crystal	case	method	remark	log10 of the reaction rate per free site (s⁻¹) from the gas phase at 1 Torr and 100 °C	log10 of the reaction rate per free site (s⁻¹) from the gas phase at 1 Torr and 200 °C	log10 of the reaction rate per free site (s⁻¹) from the gas phase at 1 Torr and 300 °C	log10 of the reaction rate per free site (s⁻¹) from the gas phase at 1 Torr and 400 °C	log10(k_f/s⁻¹) at 100 °C starting from the adsorbed pre-reaction complex	log10(k_f/s⁻¹) at 200 °C starting from the adsorbed pre-reaction complex
α-cristobalite SiO2(101) with 4.9 single silanols per nm²	reaction O-Si(SiCl3)Cl2* + H2O2 → O-Si(SiCl3)Cl(OOH)* + HCl (co-reactant's ligand exchange; following O-H* + Si2Cl6 → O-Si(SiCl3)Cl2* + HCl; the grafted Si is bonded to one O of the surface; SiCl3 = trichlorosilyl), 1.63 nm² cell	transition-state theory on HSE06-D3(BJ)//r2SCAN+rVV10 with a CCSD(T) cluster correction	r2SCAN+rVV10 missed its lab check on barriers	-5.5	-4.2	-3.4	-2.8	-1.4	1.4